Calculated properties

At the B3LYP-D4/C-PCM level, the third intermediate of the wet etch of Si₃N₄ by aqueous H₃PO₄, for cleavage of the Si-N bond of the cluster Si(NH₂)(OH)₂-NH₂ (3 further explicit waters, etchant at 1 mol/L, associative path; at this point: adduct) shows a Si-N distance (bond to the leaving group) of 1.934 Å.
According to ωB97X-D3(BJ), the product complex of the gas-phase ligand exchange Rh(Me-amd)(CO)2 + SiH2Cl2 → RhCl(CO)2 + SiH2ClN(C(CH3)(NCH3))(CH3) (singlet; Me-amd: N,N'-dimethylacetamidinate) has a Si-N distance (bond that the reaction forms) of 1.75 Å and a Si-N Mayer bond order (bond that the reaction forms) of 1.00.